First-principles data

r2SCAN+U+rVV10 gives francium manganese chloride (Fr3Mn2Cl8) (space group C2/m, no. 12) a formation energy of -1.79 eV/atom. r2SCAN+rVV10 gives potassium magnesium chloride (K4MgCl6) (space group R-3c, no. 167) a formation energy of -2.30 eV/atom. r2SCAN+rVV10 predicts that Tl2MgTe2 (space group Ibam) has a formation energy of -0.57 eV/atom. r2SCAN gives Ce2Rh6P (space group Fm-3m) a formation energy of -0.89 eV/atom. r2SCAN predicts that the Nb-Ru-Ir compound Nb4Ru5Ir (space group P-1, no. 2) has a formation energy of -0.30 eV/atom. r2SCAN gives the La-Mg-Ag compound LaMg6Ag (space group R-3m, no. 166) a formation energy of -0.07 eV/atom. r2SCAN gives Ca2Au2Sn (space group P4/mbm) a formation energy of -0.78 eV/atom. r2SCAN+U+rVV10 predicts that VTl2Br2Cl4 (space group Immm, no. 71) has a formation energy of -1.16 eV/atom. r2SCAN+rVV10 predicts that La8SiAs5 (space group I-4) has a formation energy of -1.42 eV/atom. r2SCAN+U+rVV10 gives potassium nickel iridium bromide (KNiIrBr6) (space group P312, no. 149) a formation energy of -0.79 eV/atom. r2SCAN predicts that CaMg2 (space group I4/mmm) has a formation energy of -0.06 eV/atom. Measurements on CaMg2 (P63/mmc) find a formation enthalpy of -39.3 kJ/mol. r2SCAN predicts that strontium ruthenium nitride (SrRuN3) (space group P2/m, no. 10) has a formation energy of -0.34 eV/atom. r2SCAN+rVV10 predicts that tantalum platinum selenide (TaPtSe5) (space group Cmcm, no. 63) has a formation energy of -0.60 eV/atom. r2SCAN predicts that Pb2InP3O11 (space group P2_1/c, no. 14) has a formation energy of -2.19 eV/atom. r2SCAN gives ScCsH2As2O8 (space group P2_1/c, no. 14) a formation energy of -1.92 eV/atom. r2SCAN predicts that the Ag-Sn compound AgSn (space group P6_3/mmc, no. 194) has a formation energy of 0.10 eV/atom. r2SCAN+U gives Sr2NiPtO6 (space group C2/m) a formation energy of -1.80 eV/atom. r2SCAN gives the Hf-Pt-Cu-Al compound HfPtCuAl (space group F-43m, no. 216) a formation energy of -0.79 eV/atom. r2SCAN+rVV10 predicts that Ba5PdP (space group P21/m) has a formation energy of -0.59 eV/atom. r2SCAN+rVV10 predicts that potassium copper technetium chloride (KCu2TcCl8) (space group P-1, no. 2) has a formation energy of -1.14 eV/atom. r2SCAN+rVV10 predicts that Ba2SrPt4Sb3 (space group P-4m2) has a formation energy of -0.90 eV/atom. r2SCAN predicts that Cu2CoGeSe4 (space group Pmn21) has a formation energy of -0.31 eV/atom. r2SCAN+rVV10 predicts that Sr6Bi2NS (space group Fm-3m) has a formation energy of -1.25 eV/atom. r2SCAN gives RuRh7 (space group Fm-3m) a formation energy of 0.02 eV/atom. r2SCAN+rVV10 gives the Ba-Au-Bi compound BaAu2Bi2 (space group I4/mmm, no. 139) a formation energy of -0.54 eV/atom. r2SCAN gives the Ir-Pt compound Ir2Pt (space group P-3m1, no. 164) a formation energy of 0.05 eV/atom. r2SCAN predicts that ULiAsO (space group P4/nmm, no. 129) has a formation energy of -1.94 eV/atom. r2SCAN predicts that the Hf-Co-In compound Hf2Co2In (space group Immm, no. 71) has a formation energy of -0.23 eV/atom. r2SCAN predicts that the La-Au-In compound La2AuIn2 (space group C2/m, no. 12) has a formation energy of -0.74 eV/atom. r2SCAN+rVV10 predicts that Hf2AsSe2 (space group R-3m, no. 166) has a formation energy of -1.37 eV/atom. r2SCAN+rVV10 gives CN3SO2F3 (space group P2_1/c, no. 14) a formation energy of -0.77 eV/atom. r2SCAN+U gives YNiNpO6 (space group P-31c) a formation energy of -2.76 eV/atom.